First-principles data

| crystal | case | method | remark | initial-state O 1s core-level binding energy shift relative to the O average in the defect-free film [eV] | initial-state ΔBE(O 1s) vs. the same atom without the defect [eV] |
|---|---|---|---|---|---|
| InGaZnO4 in the amorphous state | O atom (bonded to 2 In and 1 Ga; 2.54 Å from the defect) at interstitial H (charge +1; as a hydroxyl; nearest metals In at 2.6 Å, In at 2.7 Å, Ga at 3.0 Å, Ga at 3.0 Å and Zn at 3.4 Å) | r2SCAN | not checked against measurements; a learned potential made the glass; without the cell's charged background, about 0.2 eV higher per unit of positive charge; with the core hole its sign may differ | -0.18 | 0.01 |